Computed values

- oxidative attack of H2O2 on the In–P bond of the InCl2(H2O)–PH2 cluster model of InP in water, 3 further explicit waters, etchant at 1 mol/L, multistep oxidation: LC-ωPBE-D3(BJ)/SMD//B3LYP-D4 (remark: this method missed its lab check; includes the metal's uptake of water; the metal may hold too few waters) ΔG(separated reactants → TS2) for In–O bond formation with transfer of H at 25 °C 59.1 kJ/mol
- the aqueous cleavage of the Ge-H bond of GeH2(GeH3)-H (a cluster model of germanium) by OH⁻ with N(CH3)4⁺, 3 further explicit waters, etchant at 1 mol/L, its parts already together, direct path with no adduct: ωB97M-V/SMD//B3LYP-D4 (remark: this method missed its lab check; in ωB97M-V/SMD it lies below a neighboring minimum, so is no barrier from that side) free energy of the hydrogen-transfer transition state TS2 with respect to the isolated reactants at 25 °C 108.2 kJ/mol
- the aqueous cleavage of the Ge-O bond of Ge(OH)3-OH by water, 3 further explicit waters, in pure water, associative path: PBE0-D3(BJ)/SMD//B3LYP-D4 (remark: this method missed its lab check; in ωB97M-V/SMD it lies below a neighboring minimum, so is no barrier from that side) ΔG‡ of TS2 (2 H transfers) measured from the separated reactants at 25 °C 53.8 kJ/mol, G(TS3, 2 H transfers) − ΣG(isolated reactants) at 25 °C 54.8 kJ/mol, ΔG‡ of TS4 (Ge–O bond scission) measured from the separated reactants at 25 °C 35.1 kJ/mol
- the aqueous cleavage of the In-P bond of In(OH)2(H2O)-PH2 (a cluster model of InP) by water, 6 further explicit waters, in pure water, hydrolysis: ωB97M-V/SMD//B3LYP-D4 (remark: this method missed its lab check; in ωB97M-V/SMD it lies below a neighboring minimum, so is no barrier from that side; includes the metal's uptake of water; the metal may hold too few waters) G(TS2) − G(separated reactants) for the In–P bond-breaking step at 25 °C 15.8 kJ/mol
- aqueous-phase scission of the silicon–nitrogen bond in Si(OH)3-N(CH3)SiH3 (a molecular model for SiCN) by H3PO4, 3 further explicit waters, etchant at 1 mol/L, associative path: ωB97M-V/SMD//B3LYP-D4 (remark: this method missed its lab check; a structure keeps a stray imaginary mode) G(TS2) − G(separated reactants) for the Si–N bond-breaking step at 25 °C 8.2 kJ/mol
- reaction of the H2PO4⁻ anion with Si(CH2SiH3)(OH)2–NHSiH3 (model compound for SiCN) that cleaves the Si–N linkage in water, 3 further explicit waters, etchant at 1 mol/L, associative path: LC-ωPBE-D3(BJ)/SMD//B3LYP-D4 (remark: this method missed its lab check; in ωB97M-V/SMD it lies below a neighboring minimum, so is no barrier from that side) G(TS2) − G(separated reactants) for the Si–N bond-breaking step at 25 °C 9.7 kJ/mol
- Si–N bond cleavage in Si(NH2)2(OH)-NHSiH3 (silicon nitride cluster model) via acid hydrolysis with aqueous H3O⁺, 4 further explicit waters, etchant at 1 mol/L, associative path: ωB97M-V/C-PCM//B3LYP-D4 (remark: this method missed its lab check; in ωB97M-V/SMD it lies below a neighboring minimum, so is no barrier from that side) free energy of the hydrogen-transfer transition state TS2 with respect to the isolated reactants at 25 °C -15.9 kJ/mol, G(TS3, 2 H transfers) − ΣG(isolated reactants) at 25 °C -9.6 kJ/mol
- Si–Si bond cleavage in the silicon cluster model SiF3-SiF3 by HF in water, 3 further explicit waters, etchant at 1 mol/L, associative path: PBE0-D3(BJ)/SMD//B3LYP-D4 (remark: this method missed its lab check; no saddle was found, so a constrained structure stands in for it) Gibbs free energy of TS2 (Si–Si bond cleavage) relative to the separated reactants at 25 °C 46.8 kJ/mol